r2SCAN gives an In atom (neighbours O at 2.06, 2.08, 2.15 and 2.27 Å; nearest metal Ga at 3.08 Å; 1.99 Å from the defect) with the most spin in its sphere at an O vacancy (charge +1; the missing O was bonded to 2 In, 1 Ga and 1 Zn; nearest metals In at 2.0 Å, Zn at 2.2 Å, Ga at 2.3 Å, In at 2.8 Å and Zn at 3.2 Å) in amorphous InGaZnO4 (remark: not checked against measurements; a learned potential made the glass; it may ionize in a larger cell; this method's Ga and In couplings were 30 to 70% too small in two measured radicals; the isotropic part lacks core polarization; this form is never the stable one in HSE06) an a$_{iso}$(¹¹⁵In) of 3032 MHz, a principal hyperfine parameter A$_{ii}$ of ¹¹⁵In (smallest in magnitude) of 2963 MHz, a principal hyperfine parameter A$_{ii}$ of ¹¹⁵In (second largest in magnitude) of 2966 MHz and a ¹¹⁵In hyperfine interaction along the principal axis of strongest coupling of 3165 MHz.
LAK on r²SCAN geometries predicts that an In atom (neighbours O at 2.09, 2.18, 2.20, 2.22 and 2.23 Å; nearest metal Ga at 3.26 Å; 2.3 Å from the defect) at an O vacancy (charge +1; the missing O was bonded to 2 In and 1 Ga; nearest metals Ga at 1.9 Å, In at 2.2 Å, In at 2.3 Å, Zn at 2.9 Å and In at 3.7 Å) in amorphous InGaZnO_x (In/Ga/Zn molar ratio 1/2/1) (remark: not checked against measurements; a learned potential made the glass; the isotropic part lacks core polarization; this form is never the stable one in HSE06) has an a$_{iso}$(¹¹⁵In) of 128 MHz, a principal hyperfine parameter A$_{ii}$ of ¹¹⁵In (smallest in magnitude) of 118 MHz, a principal hyperfine parameter A$_{ii}$ of ¹¹⁵In (second largest in magnitude) of 119 MHz and a ¹¹⁵In hyperfine interaction along the principal axis of strongest coupling of 149 MHz.
r2SCAN gives an In atom (neighbours O at 2.11, 2.11 and 2.14 Å; nearest metal In at 3.16 Å; 1.76 Å from the defect) with the most spin in its sphere at an O vacancy (charge +1; the missing O was bonded to 1 In, 1 Ga and 2 Zn; nearest metals In at 1.8 Å, Zn at 2.2 Å, Zn at 2.6 Å, Ga at 3.0 Å and Ga at 3.6 Å) in amorphous InGaZnO_x (In/Ga/Zn molar ratio 3/1/2) (remark: not checked against measurements; a learned potential made the glass; this method's Ga and In couplings were 30 to 70% too small in two measured radicals; the isotropic part lacks core polarization; this form is never the stable one in HSE06) an a$_{iso}$(¹¹⁵In) of 4696 MHz, a principal hyperfine parameter A$_{ii}$ of ¹¹⁵In (smallest in magnitude) of 4608 MHz, a principal hyperfine parameter A$_{ii}$ of ¹¹⁵In (second largest in magnitude) of 4611 MHz and a ¹¹⁵In hyperfine interaction along the principal axis of strongest coupling of 4867 MHz.
r2SCAN gives an In atom (neighbours O at 2.06, 2.06, 2.12, 2.19 and 2.34 Å; nearest metal Ga at 2.93 Å; 2.27 Å from the defect) at an O vacancy (charge +1; the missing O was bonded to 2 In, 1 Ga and 1 Zn; nearest metals Ga at 1.8 Å, In at 2.3 Å, In at 2.4 Å, Zn at 2.5 Å and Ga at 3.2 Å) in amorphous InGaZnO_x (In/Ga/Zn molar ratio 2/1/3) (remark: not checked against measurements; a learned potential made the glass; it may ionize in a larger cell; this method's Ga and In couplings were 30 to 70% too small in two measured radicals; the isotropic part lacks core polarization; this form is never the stable one in HSE06) an a$_{iso}$(¹¹⁵In) of 358 MHz, a principal hyperfine parameter A$_{ii}$ of ¹¹⁵In (smallest in magnitude) of 345 MHz, a principal hyperfine parameter A$_{ii}$ of ¹¹⁵In (second largest in magnitude) of 346 MHz and a ¹¹⁵In hyperfine interaction along the principal axis of strongest coupling of 383 MHz.
LAK on r²SCAN geometries predicts that an In atom (neighbours O at 2.06, 2.08, 2.11, 2.15 and 2.44 Å; nearest metal In at 3.26 Å; 5.48 Å from the defect) at an O vacancy holding one H (charge 0; as H on metal; the missing O was bonded to 2 In and 1 Ga; nearest metals Ga at 1.9 Å, In at 2.2 Å, In at 2.3 Å, In at 3.4 Å and In at 3.5 Å) in indium gallium oxide (amorphous, 2 In per 1 Ga) (remark: not checked against measurements; a learned potential made the glass; the isotropic part lacks core polarization; this form is never the stable one in HSE06) has an a$_{iso}$(¹¹⁵In) of 55.1 MHz, a principal hyperfine parameter A$_{ii}$ of ¹¹⁵In (smallest in magnitude) of 53.5 MHz, a principal hyperfine parameter A$_{ii}$ of ¹¹⁵In (second largest in magnitude) of 54.1 MHz and a ¹¹⁵In hyperfine interaction along the principal axis of strongest coupling of 57.8 MHz.
HSE06 on r²SCAN geometries predicts that an In atom (neighbours O at 2.07, 2.10, 2.13, 2.19 and 2.27 Å; nearest metal Zn at 2.98 Å; 4.03 Å from the defect) at an O vacancy (charge +1; the missing O was bonded to 2 In and 2 Zn; nearest metals Zn at 1.8 Å, In at 2.1 Å, Zn at 2.2 Å, In at 2.9 Å and Zn at 3.0 Å) in indium zinc oxide (amorphous, 1 In per 3 Zn) (remark: not checked against measurements; a learned potential made the glass; it may ionize in a larger cell; this method's Ga and In couplings were 30 to 70% too small in two measured radicals; the isotropic part lacks core polarization; this form is never the stable one in HSE06) has an a$_{iso}$(¹¹⁵In) of 57.7 MHz, a principal hyperfine parameter A$_{ii}$ of ¹¹⁵In (smallest in magnitude) of 56.0 MHz, a principal hyperfine parameter A$_{ii}$ of ¹¹⁵In (second largest in magnitude) of 56.4 MHz and a ¹¹⁵In hyperfine interaction along the principal axis of strongest coupling of 60.7 MHz.
r2SCAN predicts that an In atom (neighbours O at 2.05, 2.10, 2.11, 2.11 and 2.22 Å; nearest metal In at 3.16 Å; 4.99 Å from the defect) at an O vacancy (charge +1; the missing O was bonded to 2 In and 2 Ga; nearest metals Ga at 1.8 Å, Ga at 2.2 Å, In at 2.5 Å, In at 2.6 Å and In at 3.6 Å) in amorphous In-Ga oxide (In:Ga = 3:1) (remark: not checked against measurements; a learned potential made the glass; it may ionize in a larger cell; this method's Ga and In couplings were 30 to 70% too small in two measured radicals; the isotropic part lacks core polarization; this form is never the stable one in HSE06) has an a$_{iso}$(¹¹⁵In) of 215 MHz, a principal hyperfine parameter A$_{ii}$ of ¹¹⁵In (smallest in magnitude) of 212 MHz, a principal hyperfine parameter A$_{ii}$ of ¹¹⁵In (second largest in magnitude) of 212 MHz and a ¹¹⁵In hyperfine interaction along the principal axis of strongest coupling of 222 MHz.
HSE06 on r²SCAN geometries gives an In atom (neighbours O at 2.07, 2.15, 2.19, 2.19, 2.20 and 2.48 Å; nearest metal Zn at 2.91 Å; 5.59 Å from the defect) at an O vacancy holding one H (charge 0; as H on metal; the missing O was bonded to 2 In and 2 Zn; nearest metals In at 2.0 Å, Zn at 2.0 Å, In at 2.2 Å, Zn at 2.7 Å and Ga at 3.6 Å) in amorphous InGaZnO_x (In/Ga/Zn molar ratio 5/1/6) (remark: not checked against measurements; a learned potential made the glass; this method's Ga and In couplings were 30 to 70% too small in two measured radicals; the isotropic part lacks core polarization; this form is never the stable one in HSE06) an a$_{iso}$(¹¹⁵In) of 43.7 MHz, a principal hyperfine parameter A$_{ii}$ of ¹¹⁵In (smallest in magnitude) of 40.6 MHz, a principal hyperfine parameter A$_{ii}$ of ¹¹⁵In (second largest in magnitude) of 40.9 MHz and a ¹¹⁵In hyperfine interaction along the principal axis of strongest coupling of 49.7 MHz.